Computed values

We ran DFT (PBE) on Ta2O5 (Pmmn) (+1.5% uniaxial strain along [001]) and found that its mean electron effective mass is 0.47 electron masses.